DFT results

Crystal, Space group, Case, Method, Remark, γ_surf [J/m²]
Cs2SrPb2Se4, #12, "(100) surface plane, film 8.3 angstroms in thickness", MACE-MPA-0 (machine-learned potential), -, 0.14
CaMgZn2Al, #119, "(100) surface plane, film 12.6 angstroms in thickness", HSE06 hybrid DFT, doubtful: it includes the strain energy of another functional's geometry, 0.97
YScCu2O4, #164, "(11-20) surface plane, film 5.0 angstroms in thickness", DFT-LDA, doubtful: it includes the strain energy of another functional's geometry, 1.23
GaAl4N5, I-4, "(100) surface, 7.0 Å film", r2SCAN meta-GGA, -, 4.36
RuNi2Cu2Al5, #123, "(110) surface plane, film 6.3 angstroms in thickness", r2SCAN meta-GGA, -, 1.67
IrInO4, I41md, "(110) surface, 9.3 Å film", r2SCAN meta-GGA, -, 1.33
Ba3Pd2Ga2, #71, "(100) surface plane, film 6.5 angstroms in thickness", r2SCAN+SOC, doubtful: it includes the strain energy of another functional's geometry, 0.62
Y3Te2Se, I4/mmm, "(100) surface, 8.4 Å film", SevenNet-0 (machine-learned potential), -, 0.51
La2ScTe2S2, #139, "(100) surface plane, film 11.9 angstroms in thickness", r2SCAN meta-GGA, -, 0.52
CoGa2, #70, "(010) surface plane, film 4.3 angstroms in thickness", DFT (PBEsol), -, 1.56
Pt5Au4, #139, "(100) surface plane, film 8.5 angstroms in thickness", DFT-LDA, doubtful: it includes the strain energy of another functional's geometry, 2.41
RbAgO2, #15, "(100) surface plane, film 9.8 angstroms in thickness", r2SCAN meta-GGA, -, 0.49
Y5TiN6, C2/m, "(010) surface, 5.0 Å film", DFT-LDA, doubtful: it includes the strain energy of another functional's geometry, 2.61
U2Co3Si, #194, "(10-10) surface plane, film 13.1 angstroms in thickness", PET-OMat-S (machine-learned potential), -, 1.95
Rb2CdFCl3, Immm, "(100) surface, 11.1 Å film", r2SCAN+D3(BJ)-ATM, -, 0.35
Ca2LaIr, Pnma, "(100) surface, 3.8 Å film", DFT (PBEsol), -, 0.71